formula & space group & system & functional & remark & result & measured \\
\hline
dangling bond of N3≡Si• type near the Si$_3$N$_4$ interface with both polar faces of Al$_{0.25}$Ga$_{0.75}$N & - & 5.1 Å into the amorphous Si3N4 from interface 2, the N face, (000-1), of Al0.25Ga0.75N against Si3N4, total charge 0, reaction: Si-H + H′2 → Si-H′ + HH′ & r2SCAN & one path at one site in one model; not checked against measurements & forward barrier 2.28 eV & - \\
aqueous conversion of [Ce(C6H4O2)(H2O)7]⁺ (tricapped trigonal prismatic, doublet, ligand bound by 2 phenolic O) to [Ce(C6H4O2)(H2O)7]⁺ (dodecahedral, doublet, ligand bound by 1 phenolic O) & - & ligand, in any protonation state: catecholate & PBE0-D3(BJ)/SMD//B3LYP-D4 with no outer waters & not checked against measurements & standard Gibbs energy change at 25 °C 11.7 kJ/mol & - \\
the aqueous cleavage of the Si-N bond of Si(NH2)3-N(CH3)SiH3 (a cluster model of SiCN) by H3PO4 & - & 3 further explicit waters, etchant at 1 mol/L, an alternative to the lowest path found, associative path & PBE0-D3(BJ)/SMD//B3LYP-D4 & this method missed its lab check; ωB97M-V's Si-N barriers are far below those from measured etch rates & Gibbs energy barrier at 25 °C (largest rise from the reactants or any minimum reached first) 31.8 kJ/mol & - \\
gas-phase conversion of IrF$_6$ to Ir(CH$_3$O)F$_5$ via protonolysis by CH$_3$OH with release of HF & - & - & ωB97M-V//ωB97X-D3(BJ) & this method missed its lab check on activation energies; strong spin-orbit coupling is left out & activation enthalpy at 298 K (from separated reactants, quartet path) 71.1 kJ/mol & - \\
IrAl & Pm-3m & Zr on Ir's site at the antiphase boundary on (110), with a shift of 1/2[1-11], after sliding sideways from the ideal structure & r2SCAN & - & magnetic moment of Zr (far from the fault) 0.81 μB & - \\
InAs & F$\bar{4}$3m & - & RPBE & - & lattice constant a 6.255 Å & a = 6.06 Å (unstrained) \\
amorphous In-Ga-Zn oxide (In:Ga:Zn = 2:1:2) & - & O atom (bonded to 3 In at 2.11 to 2.15 Å), defect-free, quenched sample 1 & LAK on r²SCAN geometries & such values missed their lab check; a learned potential made the glass & quadrupole coupling C_Q of ¹⁷O 3.93 MHz & - \\
regular Si-O bond near the interface of SiO2 on Si(001) & - & 0.7 Å into the amorphous SiO2 from interface 1, total charge 0, reaction: among the atoms of Si-O + H2O, a step that breaks O-H and forms Si-O and O-H & HSE06 & one path at one site in one model; not checked against measurements & energy of the final state relative to the neutral site alone and H2O in the gas 1.17 eV & - \\